| Formula | Symmetry | System | Functional | Remark | Result |
|---|---|---|---|---|---|
| AgSe8Ti6 | R-3 | - | SevenNet-l3i5 (machine-learned potential) | - | arithmetic mean of the Voigt and Reuss shear moduli 12.20 GPa; Young's modulus E in the Hill approximation 33.30 GPa; C11 48.85 GPa; C12 24.81 GPa; C13 36.78 GPa; C33 115.0 GPa |
| Ag4Au5Cu | P2/m | - | PET-OMat-S (machine-learned potential) | - | arithmetic mean of the Voigt and Reuss shear moduli 21.19 GPa; Young's modulus E in the Hill approximation 59.82 GPa; Hill-averaged Poisson ratio 0.411; speed of sound (longitudinal, polycrystalline) 3.145 km/s; transverse wave speed cT in a polycrystalline solid 1.221 km/s; Debye temperature ΘD from the average sound velocity 159.4 K |
| Ag5Pd4 | Immm | cell parameters taken from Pd4Cu5 | MACE-MPA-0 (machine-learned potential) | - | arithmetic mean of the Voigt and Reuss shear moduli 85.98 GPa; Young's modulus E in the Hill approximation 238.3 GPa; Hill-averaged Poisson ratio 0.386; speed of sound (longitudinal, polycrystalline) 5.955 km/s; transverse wave speed cT in a polycrystalline solid 2.566 km/s; Debye temperature ΘD from the average sound velocity 361.3 K |
| Cl6NiSr | R-3 | - | r²SCAN | - | arithmetic mean of the Voigt and Reuss shear moduli 8.47 GPa; Young's modulus E in the Hill approximation 23.14 GPa; C11 42.80 GPa; C12 19.30 GPa; C13 21.04 GPa |
| Cl4CuSr | I4/mcm | - | SevenNet-0 (machine-learned potential) | - | arithmetic mean of the Voigt and Reuss shear moduli 11.34 GPa; Young's modulus E in the Hill approximation 30.64 GPa; C11 49.06 GPa; C12 24.30 GPa; C13 24.40 GPa; C33 66.02 GPa |
| Al2Ga4N5P | Cm | - | SevenNet-l3i5 (machine-learned potential) | - | arithmetic mean of the Voigt and Reuss shear moduli 69.85 GPa; Young's modulus E in the Hill approximation 179.7 GPa; Hill-averaged Poisson ratio 0.286; HV (empirical estimate) 10.55 GPa; speed of sound (longitudinal, polycrystalline) 6.990 km/s; transverse wave speed cT in a polycrystalline solid 3.826 km/s |
| Au3Mn2 | I4/mmm | - | MACE-MPA-0 (machine-learned potential) | - | arithmetic mean of the Voigt and Reuss shear moduli 30.75 GPa; Young's modulus E in the Hill approximation 84.60 GPa; C11 121.4 GPa; C12 107.6 GPa; C13 105.3 GPa; C33 147.9 GPa |
| Hg4SSeTe2 | I-4 | - | SevenNet-l3i5 (machine-learned potential) | - | arithmetic mean of the Voigt and Reuss shear moduli 11.06 GPa; Young's modulus E in the Hill approximation 30.31 GPa; C11 47.20 GPa; C12 35.09 GPa; C13 34.62 GPa; C33 47.15 GPa |
| BSSe | P-1 | - | PET-MAD-S 1.6+D3(BJ) (machine-learned potential) | - | arithmetic mean of the Voigt and Reuss shear moduli 8.55 GPa; Young's modulus E in the Hill approximation 20.86 GPa; Hill-averaged Poisson ratio 0.220 |
| CaHfN2O8 | P-3 | - | GGA-PBEsol | - | arithmetic mean of the Voigt and Reuss shear moduli 36.37 GPa; Young's modulus E in the Hill approximation 91.48 GPa; C11 114.5 GPa; C12 23.02 GPa; C13 45.57 GPa |
| hafnium silicon telluride | P4/nmm | - | PET-MAD-S 1.6 (machine-learned potential) | - | arithmetic mean of the Voigt and Reuss shear moduli 35.89 GPa; Young's modulus E in the Hill approximation 82.97 GPa; C11 165.2 GPa; C12 36.25 GPa; C13 14.84 GPa; C33 27.59 GPa |
| Ni2O7Y2 | Fd-3m | - | GGA-PBEsol | - | arithmetic mean of the Voigt and Reuss shear moduli 106.9 GPa; Young's modulus E in the Hill approximation 273.1 GPa; C11 327.4 GPa; C12 142.9 GPa; C44 117.9 GPa |
| Al4Ca2CuPt | Amm2 | cell parameters taken from Ba2PtCuAl4 | SevenNet-l3i5 (machine-learned potential) | - | arithmetic mean of the Voigt and Reuss shear moduli 11.41 GPa; Young's modulus E in the Hill approximation 28.04 GPa; Hill-averaged Poisson ratio 0.228; speed of sound (longitudinal, polycrystalline) 2.918 km/s; transverse wave speed cT in a polycrystalline solid 1.732 km/s; Debye temperature ΘD from the average sound velocity 197.0 K |
| CrIrMn2 | Fm-3m | - | GGA-PBEsol | doubtful: the cell is unstable against strain in DFT | arithmetic mean of the Voigt and Reuss shear moduli 81.51 GPa; Young's modulus E in the Hill approximation 212.9 GPa; C11 239.5 GPa; C12 154.6 GPa; C44 125.9 GPa; Hill-averaged Poisson ratio 0.306 |
| Ag3Cu2Gd6Zn | I4mm | - | SevenNet-l3i5 (machine-learned potential) | - | arithmetic mean of the Voigt and Reuss shear moduli 21.67 GPa; Young's modulus E in the Hill approximation 58.35 GPa; C11 96.85 GPa; C12 39.00 GPa; C13 52.84 GPa; C33 87.87 GPa |
| BeCd3S2Se2 | R3m | - | PET-OMAD-S (machine-learned potential) | - | arithmetic mean of the Voigt and Reuss shear moduli 15.39 GPa; Young's modulus E in the Hill approximation 42.46 GPa; C11 72.00 GPa; C12 48.67 GPa; C13 43.83 GPa; C33 120.4 GPa |